Formula  Case  Method  Remark  Result
a-SiO₂ with a surface OH coverage of 4.1 per nm²  Mo(C6H6)2 adsorbed on a full inhibitor layer of acetic acid (bound by AcOH + OH* → C2H3O2* + H2O; 3.4 per nm²), less one molecule per cell,, surface cell area 1.45 nm²  transition-state theory on HSE06-D3(BJ)//r²SCAN+rVV10  not checked against measurements; a structure isn't fully relaxed; one patch of a glass that a learned potential made; the slab has a lower form; with estimated vibrations  Arrhenius activation energy for molecular desorption (250 °C) 0.46 eV; lg(k_des/s⁻¹), molecular desorption, T = 150 °C 10.9; lg(k_des/s⁻¹), molecular desorption, T = 250 °C 12.0; lg(k_des/s⁻¹), molecular desorption, T = 350 °C 12.7
bare tungsten(110)  HfCl4 adsorbed on a full inhibitor layer of trimethoxy(propyl)silane (bound by Si(nPr)(OMe)3 → SiC5H13O2* + CH2O* + ½ H2; 2.0 per nm²), surface cell area 1.48 nm²  transition-state theory on r²SCAN+rVV10  not checked against measurements; with estimated vibrations  Arrhenius activation energy for molecular desorption (250 °C) 1.87 eV; log10 of the frequency factor for molecular desorption in s⁻¹ at 250 °C 17.8; lg(k_des/s⁻¹), molecular desorption, T = 150 °C -4.5; lg(k_des/s⁻¹), molecular desorption, T = 250 °C -0.2; lg(k_des/s⁻¹), molecular desorption, T = 350 °C 2.7
NH₂/NH-terminated amorphous Si₃N₄ (4.3 NH₂/nm², 4.3 NH/nm²)  tetrakis(dimethylamido)molybdenum adsorbed on a full inhibitor layer of acetic acid (bound by AcOH + NH2* → C2H3O2* + NH3; 4.3 per nm²), surface cell area 1.16 nm²  transition-state theory on r²SCAN+rVV10  not checked against measurements; one patch of a glass that a learned potential made; the slab has a lower form; with estimated vibrations  Arrhenius activation energy for molecular desorption (250 °C) 0.58 eV; log10 of the frequency factor for molecular desorption in s⁻¹ at 250 °C 18.6; lg(k_des/s⁻¹), molecular desorption, T = 150 °C 11.7; lg(k_des/s⁻¹), molecular desorption, T = 250 °C 13.0
bare ruthenium(0001)  dichlorodimethylsilane adsorbed, surface cell area 1.01 nm²  transition-state theory on optB88-vdW//r²SCAN+rVV10  not checked against measurements  Arrhenius activation energy for molecular desorption (250 °C) 0.63 eV; lg(k_des/s⁻¹), molecular desorption, T = 150 °C 8.7; lg(k_des/s⁻¹), molecular desorption, T = 250 °C 10.2; lg(k_des/s⁻¹), molecular desorption, T = 350 °C 11.2; lg(k_des/s⁻¹), molecular desorption, T = 450 °C 11.8
a-Al₂O₃ with a surface OH coverage of 7.2 per nm²  MoO2Cl2 adsorbed on a full inhibitor layer of tris(dimethylamino)(methyl)silane (bound by SiMe(NMe2)3 + H* → SiC5H15N2* + C2H7N; 1.8 per nm²), less one molecule per cell,, surface cell area 1.11 nm²  transition-state theory on optB88-vdW//r²SCAN+rVV10  not checked against measurements; one patch of a glass that a learned potential made; the slab has a lower form; with estimated vibrations  Arrhenius activation energy for molecular desorption (400 °C) 1.44 eV; lg(k_des/s⁻¹), molecular desorption, T = 250 °C 3.9; lg(k_des/s⁻¹), molecular desorption, T = 400 °C 7.1; lg(k_des/s⁻¹), molecular desorption, T = 550 °C 9.0